compound & space group & system & theory & remark & result \\
\hline
bare bixbyite In2O3(111) & - & surface In atom (bonded to 5 O, and to F of the adsorbate; 0.8 Å below the adsorbate-free surface's top heavy atom; one of 2 alike) beside reacted HF (split into F (on In) and H (on O)), coverage 0.56 per nm² & HSE06 ΔSCF on r²SCAN+rVV10 geometries & its lab check passed, but had no case like this; other products may be lower & core-level In 3d5/2 binding-energy shift (relative to the substrate's own line) 0.22 eV \\
α-quartz SiO$_2$ & P3$_2$21, no. 154 & Mg incorporated on the Si sublattice neighboring a Cu interstitial (Mg$_{Si}$–Cu$_{i}$), charge +2, spin 3/2, about C1 symmetry, nucleus: O with 1 Si at 1.62 Å, 1 Mg at 1.91 Å and 1 Cu at 1.92 Å, 3.24 Å from the atom with the most spin & PBEsol on HSE06 geometries & - & isotropic ¹⁷O hyperfine coupling a -14.3 MHz; axial ¹⁷O hyperfine coupling b (A∥ = a + 2b) -6.98 MHz; net spin on the atom (in its Voronoi cell) 0.178 electrons \\
CoSi & P213 & randomly placed interstitial C atoms, 12.0 per 100 lattice sites, begun with parallel moments & PBEsol & the interstitials may not be on their most stable site; the lattice partly rebuilt itself on relaxing; a cell changed shape, which a film might not allow; not fully relaxed & density 6.39 g/cm³; volume change from the perfect crystal with as many sites (uncertain by 0.5 points or more) 10.6 % \\
complex of Ru_W and a nearby H adatom in unsupported monolayer 2H-WSe$_2$ & - & - & r²SCAN+rVV10 & the same atoms are lower as another defect; not checked against measurements & binding energy (positive if they attract) (between neutral defects) 1.35 eV \\
gas-phase reaction Hf(MeCp)2(CH3)2 + cyclo[NHSiH2NHSiH2] → Hf(NHSiH2NHSiH2CH3)(MeCp)2(CH3) & - & second reactant: a molecular model of a silazane ring of two Si; surface modeled: silicon nitride & ωB97M-V//ωB97X-D3(BJ) & - & Eckart tunneling factor at the highest transition state (100 °C) 1; Eckart tunneling factor at the highest transition state (200 °C) 1; Eckart tunneling factor at the highest transition state (300 °C) 1; Eckart tunneling factor at the highest transition state (400 °C) 1 \\
reaction H$_2$* → 2 H* on Si-terminated tetragonal WSi$_2$(112) precovered with 9.6 N per nm² & - & slab area 1.24 × 10⁻¹⁴ cm² per cell & optB88-vdW//rev-vdW-DF2 & the same calculation in rev-vdW-DF2 missed its lab check on clean surfaces' barriers; the surface itself rearranges; the layer rearranges into a lower form than its reference; the layer has a lower arrangement that the search missed; counts from the reactant's rearranged layer; the top may be too high, as its layer is in a higher form than the reactant's; may include a further rebuilding of the surface & activation barrier from the adsorbed reactant 1.44 eV \\
amorphous ternary oxide containing indium and gallium in a mole ratio of 1 to 5 & - & Ga atom (neighbours O at 1.85, 1.89, 2.00 and 2.04 Å; H at 1.60 Å; nearest metal Ga at 2.92 Å; 1.6 Å from the defect) at an O vacancy with one H 4.1 Å away (charge +1; as H on metal; the missing O was bonded to 3 Ga; the metals nearest to the vacant site are Ga at 2.2 Å, Ga at 2.6 Å, Ga at 2.9 Å, Ga at 3.1 Å and Ga at 3.1 Å) & HSE06 ΔSCF on r²SCAN geometries & not checked against measurements; a learned potential made the glass; without the cell's charged background, about 0.2 eV higher per unit of positive charge & core-level Ga 2p binding-energy shift (relative to its element's mean in the defect-free film) -0.27 eV \\
amorphous HfO$_2$/monolayer WSe$_2$ stack & - & O atom (bonded to 4 Hf at 2.11 to 2.27 Å; 2.6 Å from the defect's centre; 5.0 Å into the amorphous HfO2 from the interface) at an O vacancy (charge 0; 6.4 Å into the amorphous HfO2 from the interface) in a stack & r²SCAN ΔSCF on HSE06+D3(BJ) geometries & atoms' shifts narrowly missed their lab check; one small model of the interface & core-level O 1s binding-energy shift (relative to the mean line inside the amorphous HfO2 without the defect) 0.24 eV \\
wurtzite GaN & P63mc & N on Ga's site, charge -2, spin 1, about C1 symmetry, nucleus: Ga with 4 N at 1.91 to 1.94 Å, 2.72 Å from the atom with the most spin & PBEsol on HSE06 geometries & the state is in doubt; the ground state is unsure & quadrupole coupling eQVzz/h of ⁶⁹Ga 22.5 MHz; net spin on the atom (in its Voronoi cell) 0.056 electrons \\
titanium-doped o-Hf$_{0.5}$Zr$_{0.5}$O$_2$ (Pbcn), dopant content 12.5% of cation sites & - & in-plane cell vectors of the polar phase's (111) plane scaled by +2% biaxial strain, own orientation of lowest energy, one special quasi-random Hf$_{14}$Zr$_{14}$Ti$_4$O$_{64}$ cell & HSE06 on r²SCAN+rVV10 geometries & not checked against measurements & calculated band gap (counting any defect levels) 5.0 eV \\
magnesium oxide MgO & - & Sc incorporated on the Mg sublattice neighboring Sc incorporated on the Mg sublattice (Sc$_{Mg}$–Sc$_{Mg}$), most stable geometry for each charge state & DD-r²SCAN & not checked against measurements & relaxation volume (charge +1, Fermi level at the valence band top) 10.0 Å³; relaxation volume (charge +1, Fermi level at the conduction band bottom) 20.4 Å³ \\
underdense amorphous InGaZnO$_4$ of density 4.75 g/cm³ & - & O vacancy holding one H (charge 0; as H on metal; the missing O was bonded to 1 In, 1 Ga and 1 Zn; nearest metals In at 2.1 Å, Zn at 2.1 Å, Ga at 3.0 Å, Ga at 3.5 Å and Zn at 3.7 Å) & HSE06 on r²SCAN geometries & not checked against measurements; a learned potential made the glass; this form is never the stable one in HSE06 & standard deviation of the whole ESR pattern from In, Ga and H hyperfine splittings 750.7 mT; standard deviation of the whole ESR pattern from In, Ga and H hyperfine splittings (without the nucleus that adds most) 7.2 mT; participation ratio of the spin (as a share of a cell of about 170 atoms) 0.015 \\
W & Im-3m, no. 229 & kink in the [-111]-oriented step on the (211) surface, bulk-terminated, derived from the (15 5 8) and (15 7 10) vicinals, both with kinks every 8.2 Å and with terrace widths of 10.7 and 11.7 Å respectively, mean of two kink variants & LDA on rescaled PBEsol geometries & the same calculation in r2SCAN+rVV10 missed its lab check; not converged with the slab's thickness or the k-mesh & kink formation energy 420 meV; mean distance between thermal kinks (estimated at 25 °C for independent kinks) 1.7e+06 nm; mean distance between thermal kinks (estimated at 200 °C for independent kinks) 4000 nm; mean distance between thermal kinks (estimated at 400 °C for independent kinks) 190 nm \\
the aqueous cleavage of the Si-Si bond of Si(OSiH3)2(SiH3)-SiH3 (a cluster model of silicon under its native oxide) by F⁻ & - & 3 further explicit waters, etchant at 1 mol/L, associative path & ωB97M-V/C-PCM//B3LYP-D4 & this method missed its lab check; B3LYP-D4 and ωB97M-V disagree, so the saddle may be misplaced & Gibbs energy barrier at 25 °C (largest rise from the reactants or any minimum reached first) 49.3 kJ/mol; log10 of the Eyring rate per bond in s⁻¹ (25 °C, 1 mol/L of etchant) 4.2 \\
S on Cu sites at the Σ9 (221)[1-10] STGB in fcc Cu & - & sulfur at an areal density of one atom per 0.39 nm² of interface, tensile loading normal to the interface at 0 K, transverse lattice held constant, 80-site bicrystal with a minimum width of 5.1 Å and interfaces 12 Å apart, strain based on the impurity-free bicrystal's length & r²SCAN & - & distance between the Cu-S neighbours that the load stretches most (at 0% strain) 2.47 Å; radius of the largest void, to the nearest nucleus (at 0% strain) 1.9 Å \\
Sb$_2$Te$_3$ & - & primary Sb recoil, tetradymite, 6 × Te coordination, 140-atom box at 0 K, r2SCAN+rVV10 equilibrium lattice, recoil about 3° off [0001] and 53° off a bond, impact parameter 2.2 Å to the Te atom 4.8 Å downstream & r²SCAN molecular dynamics & - & greatest kinetic energy of any other atom (after a recoil of 4 eV) 0.7 eV; greatest kinetic energy of any other atom (after a recoil of 4.38 eV) 0.7 eV; greatest kinetic energy of any other atom (after a recoil of 4.8 eV) 0.7 eV; greatest kinetic energy of any other atom (after a recoil of 5.76 eV) 0.7 eV; greatest kinetic energy of any other atom (after a recoil of 6.91 eV) 0.7 eV \\
a free-standing (011) film of 12 cation layers cut from antipolar orthorhombic (Pbca) Hf0.5Zr0.5O2 & - & indexed on a 10.0 × 5.2 × 5.1 Å cell, Hf and Zr in alternate planes, bare & r²SCAN+rVV10 & this method missed its lab check & change from the bulk in the spacing between cation layers 7 and 8 (counted from the face with the higher vacuum level) -0.3 %; change from the bulk in the spacing between cation layers 8 and 9 (counted from the face with the higher vacuum level) 0.2 %; change from the bulk in the spacing between cation layers 9 and 10 (counted from the face with the higher vacuum level) -0.1 %; change from the bulk in the spacing between cation layers 10 and 11 (counted from the face with the higher vacuum level) 3.3 %; change from the bulk in the spacing between cation layers 11 and 12 (counted from the face with the higher vacuum level) -10.3 % \\
gas-phase dissociative electron attachment e⁻ + TeMe(OtBu) → TeMe + OtBu⁻ & - & - & B2GP-PLYP-D3(BJ)//ωB97X-D3(BJ) & not checked against measurements & thermochemical threshold energy at 0 K 0.42 eV \\
rutile GeO2 & P42/mnm & Tc on Ge's site, charge -1, spin 1, about D2h symmetry, nucleus: Ge with 6 O at 1.84 to 1.92 Å, 3.46 Å from the atom with the most spin, mean of 4 alike & PBEsol on HSE06 geometries & - & quadrupole coupling eQVzz/h of ⁷³Ge 22.1 MHz; net spin on the atom (in its Voronoi cell) 0.005 electrons \\
V-doped SiGe (F-43m, 6.25% of Ge sites substituted, 1.5×10²¹ cm⁻³) & - & neutral dopants arranged periodically in an ordered alloy, fixed undoped r2SCAN cell, without spin-orbit interaction & TASK on r²SCAN geometries & not checked against measurements & magnetic moment per dopant 2.75 μB; magnetic moment on V 2.40 μB; magnetic moment on V's neighbors -0.15 μB \\
2H-MoSe2 & P63/mmc & Ca on Mo's site & HSE06 & a further charge may be stable & highest stable charge 0.00 e \\
monoclinic HfO$_2$(001) bearing 7.6 bridging OH per nm² (hydroxylated) & - & reaction O-H* + (O)2Zr(NMe2)2* → (O)3Zr(NMe2)* + HNMe2 (later ligand exchange; following O-H* + Zr(NMe2)4 → O-Zr(NMe2)3* + HNMe2 and then O-H* + O-Zr(NMe2)3* → (O)2Zr(NMe2)2* + HNMe2; the grafted Zr is bonded to three O of the surface), simulation box cross-sectional area: 1.06 nm2 & r²SCAN+rVV10 & - & zero-point correction to the activation barrier -0.12 eV \\
solid Fe(C7H8BO2)(C5H5) (C7H8BO2 has SMILES c1cc[c-](B2OCCO2)c1) & - & molecular crystal, space group P212121, 4 formula units per primitive cell & r²SCAN+rVV10//rev-vdW-DF2 & the same calculation in rev-vdW-DF2 missed its lab check on differences between like compounds & static sublimation energy (no vibrations) 119.7 kJ/mol; sublimation enthalpy at 298 K 113.5 kJ/mol \\
gas-phase dissociation LaCp2Br → LaCp2 + Br & - & - & r²SCAN-D4//ωB97X-D3(BJ) & not checked against measurements & bond dissociation energy at 0 K 4.71 eV \\
indium phosphide InP & - & N incorporated on the P sublattice neighboring a P vacancy defect (N$_{P}$–Vac$_{P}$), charge -1, atom: In with 1 N at 2.28 Å, 2 P at 2.63 to 2.76 Å and 1 In at 3.10 Å, 2.3 Å from the defect & PBEsol ΔSCF on r²SCAN geometries & such values missed their lab check, which had only other elements; one k-point can split like atoms by about 0.3 eV & core-level In 3d binding-energy shift (relative to the perfect crystal) -0.49 eV \\
gaseous As(O)H & - & name: hydridooxoarsenic & G0W0@ωB97X-D3(BJ)//ωB97X-D3(BJ) & not checked against measurements & binding energy of occupied level 6 (counted from the highest, with levels of like energy grouped) 29.5 eV \\
TiO$_2$-terminated tetragonal SrTiO$_3$(001), initially clean, with 5.0 HCl nm⁻² adsorbed & - & reaction HCl(g) → HCl(surface, split or whole), periodic surface cell, 1.21 nm² in area & RPBE//r²SCAN+rVV10 & not checked against measurements; a rebuilt layer, which a real surface needn't reach & mean reaction energy (from zero up to this coverage) -1.01 eV; mean reaction energy (from 2.5 per nm² up to this coverage) -0.82 eV \\
amorphous In-Ga-Zn-O (In:Ga:Zn = 1:3:2) & - & O atom (bonded to 2 Ga and 1 Zn; 3.35 Å from the defect) at an O vacancy (charge 0; the missing O was bonded to 2 In and 1 Ga; nearest metals In at 1.3 Å, In at 1.8 Å, Ga at 2.9 Å, Zn at 3.3 Å and Zn at 3.5 Å) & HSE06 on r²SCAN geometries & such values missed their lab check; a learned potential made the glass & quadrupole coupling C_Q of ¹⁷O 5.22 MHz \\
aluminum nitride AlN & - & S incorporated on the N sublattice neighboring an Al vacancy defect (S$_{N}$–Vac$_{Al}$), net spin moment: 3 μB for charge +1, 2 μB for charge 0 & DD-r²SCAN & the spin is unsure; such values missed their lab check & emission width at 0 K (electron capture at charge +1) 0.56 eV; emission width at 0 K (hole capture at charge 0) 0.59 eV \\
amorphous In-Ga-Zn-O (In:Ga:Zn = 1:2:1) & - & In atom (bonded to 5 O; to 6 O without the defect; 2.31 Å from the defect) at an O vacancy holding one H (charge -1; as H on metal; the missing O was bonded to 2 In and 1 Ga; nearest metals Zn at 1.6 Å, Ga at 1.7 Å, In at 2.3 Å, In at 2.5 Å and In at 3.7 Å) & LAK on r²SCAN geometries & such values missed their lab check, which had only other elements; a learned potential made the glass; metals trap two of the electrons, and in HSE06 such forms are almost never as stable as charge +1; the sign means little, as η is near 1 & quadrupole coupling C_Q of ¹¹⁵In 56 MHz \\
amorphous In-Ga-Zn-O (In:Ga:Zn = 2:3:1) & - & In atom (with a share of the trapped electrons; neighbours O at 2.08, 2.12, 2.12 and 2.36 Å; nearest metal Zn at 2.53 Å; 2.2 Å from the defect) at an O vacancy with one H 2.9 Å away (charge -1; as H on metal; the missing O was bonded to 2 In and 2 Ga; the metals nearest to the vacant site are Zn at 0.9 Å, In at 2.2 Å, In at 2.4 Å, Ga at 2.6 Å and Zn at 3.4 Å) & r²SCAN & such values missed their lab check, which had only other elements; a learned potential made the glass; metals trap two of the electrons, and in HSE06 such forms are almost never as stable as charge +1 & quadrupole coupling C_Q of ¹¹⁵In -268 MHz; field-gradient asymmetry η 0.33 \\
β-Si3N4(0001) with 6.0 NH2 and 6.0 NH per nm² & - & C atom (in a molecule with no bond to the surface; bonded to 3 H and O) of intact adsorbed Hf(MeCp)2Me(OMe), coverage 0.67 per nm² & r²SCAN ΔSCF on r²SCAN+rVV10 geometries & not checked against measurements & core-level C 1s binding-energy shift (relative to C bonded to 3 H and O in gaseous Hf(MeCp)2Me(OMe)) -1.33 eV; initial-state part of the C 1s shift (relative to C bonded to 3 H and O in gaseous Hf(MeCp)2Me(OMe)) -0.37 eV; final-state (screening) part of the C 1s shift (relative to C bonded to 3 H and O in gaseous Hf(MeCp)2Me(OMe)) -0.96 eV \\